First-principles data

formula; space group; system; functional; result
BaMgO2; P3121; -; DFT-r2SCAN; "lowest optical phonon at the zone centre (negative if imaginary) 85.07 cm⁻¹; mean lattice thermal conductivity at 300 K 4.337 W/(m K); lattice thermal conductivity across the c axis at 300 K 4.267 W/(m K); lattice thermal conductivity along the c axis at 300 K 4.476 W/(m K); mean lattice thermal conductivity at 300 K with a single isotope of each element 4.358 W/(m K)"
Cd7S4Se2Te; #8; -; DFT-r2SCAN; lowest optical phonon at the zone centre (negative if imaginary) 25.90 cm⁻¹
CNSi2Zr4; #164; -0.75% biaxial strain parallel to (0001); DFT-r2SCAN; lowest optical phonon at the zone centre (negative if imaginary) 86.16 cm⁻¹
ZnAsP; I212121; -; MACE-MPA-0 (machine-learned potential); lowest optical phonon at the zone centre (negative if imaginary) 58.78 cm⁻¹